{"formula": "1T-HfS2", "sg": "P-3m1, trigonal", "case": "(0001) plane strained biaxially by -1.5%", "xc": "PET-OMAD-S+D3(BJ) (machine-learned potential)", "elastic strain energy [meV/atom]": 4.753, "average of the two in-plane principal stresses (tension taken as positive) [GPa]": -2.571}
{"formula": "SnGe3Se3Te", "sg": "Pm", "case": "-3% biaxial strain in the (001) plane", "xc": "rev-vdW-DF2", "remark": "doubtful", "elastic strain energy [meV/atom]": 10.42}
{"formula": "ZrGeO4", "sg": "R-3m, rhombohedral", "case": "shear strain of +2.4% between the [1-100] and [0001] directions", "xc": "rigid-ion Morse (force field)", "elastic strain energy [meV/atom]": 0.619, "shearing stress (τ) [GPa]": 0.312}
{"formula": "HfMoN2", "sg": "P-6m2, hexagonal", "case": "+2% biaxial (0001) strain at constant perpendicular cell length", "xc": "PET-MAD-S 1.6 (machine-learned potential)", "elastic strain energy [meV/atom]": 15.30, "average of the two in-plane principal stresses (tension taken as positive) [GPa]": 11.39}
{"formula": "LaPt5", "sg": "P6/mmm, hexagonal", "case": "(0001) plane strained biaxially by -3%", "xc": "PBE", "elastic strain energy [meV/atom]": 38.54, "average of the two in-plane principal stresses (tension taken as positive) [GPa]": -11.34}
{"formula": "CeAlSn", "sg": "I41md", "case": "-0.8% biaxial strain in the (001) plane", "xc": "PET-OMat-S (machine-learned potential)", "elastic strain energy [meV/atom]": 0.822, "average of the two in-plane principal stresses (tension taken as positive) [GPa]": -0.531}
{"formula": "Cs2Sn2Br3I3", "sg": "Cmmm", "case": "-0.5% uniaxial strain along [100]", "xc": "SevenNet-l3i5+D3(BJ) (machine-learned potential)", "elastic strain energy [meV/atom]": 0.131, "stress along the uniaxial loading direction (positive for tension) [GPa]": -0.201}
{"formula": "ZnS", "sg": "P6_3mc, hexagonal", "case": "(0001) plane strained biaxially by +1.6%", "xc": "Stillinger-Weber (force field)", "elastic strain energy [meV/atom]": 3.028, "average of the two in-plane principal stresses (tension taken as positive) [GPa]": 1.505}
{"formula": "TaNbP2", "sg": "Pc, monoclinic", "case": "+3% biaxial (001) strain at constant perpendicular cell length", "xc": "SevenNet-l3i5 (machine-learned potential)", "elastic strain energy [meV/atom]": 44.49, "average of the two in-plane principal stresses (tension taken as positive) [GPa]": 13.87}
{"formula": "RbC8", "sg": "P6/mmm", "case": "+3% biaxial strain in the (0001) plane", "xc": "CHGNet 0.3.0 (machine-learned potential)", "remark": "doubtful: it relaxed to a cell whose proportions differ from the given one's by over 8%", "elastic strain energy [meV/atom]": 40.38, "average of the two in-plane principal stresses (tension taken as positive) [GPa]": 15.34}
{"formula": "AgAuF4", "sg": "I4/mcm, tetragonal", "case": "+2% biaxial (001) strain at constant perpendicular cell length", "xc": "PBEsol", "elastic strain energy [meV/atom]": 2.410, "average of the two in-plane principal stresses (tension taken as positive) [GPa]": 1.823}
{"formula": "pyrite-type RuS2", "case": "(001) plane strained biaxially by -1.5%", "xc": "PBEsol", "elastic strain energy [meV/atom]": 10.64, "average of the two in-plane principal stresses (tension taken as positive) [GPa]": -8.033}